Computed values

Task: estimate the r2SCAN result for an O atom (bonded to 1 In, 1 Ga and 1 Zn; 3.08 Å from the defect) at an O vacancy holding two H (charge 0; as two H on metals; the missing O was bonded to 2 In, 1 Ga and 1 Zn; nearest metals Ga at 2.1 Å, In at 2.2 Å, Zn at 2.3 Å, In at 2.5 Å and Zn at 3.2 Å) in amorphous InGaZnO4 (remark: not checked against measurements; a learned potential made the glass; with the core hole its sign may differ).
Answer: initial-state O 1s core-level binding energy shift relative to the O average in the defect-free film -0.28 eV and O 1s binding energy shift in the initial-state approximation, relative to the same atom without the defect 0.04 eV

Task: estimate the r2SCAN result for an O atom (bonded to 2 In and 1 Zn; 3.19 Å from the defect) at an O vacancy holding one H (charge -1; as H on metal; the missing O was bonded to 1 In, 1 Ga and 2 Zn; nearest metals Ga at 1.7 Å, Zn at 2.1 Å, In at 2.5 Å, Zn at 2.9 Å and Zn at 3.5 Å) in amorphous oxide with a metal composition of In:Ga:Zn = 4:2:3 (remark: not checked against measurements; a learned potential made the glass; it may ionize in a larger cell; metals trap two of the electrons, and in HSE06 such forms are almost never as stable as charge +1; without the cell's charged background, about 0.2 eV higher per unit of positive charge; with the core hole its sign may differ).
Answer: initial-state O 1s core-level binding energy shift relative to the O average in the defect-free film -0.27 eV and O 1s binding energy shift in the initial-state approximation, relative to the same atom without the defect 0.08 eV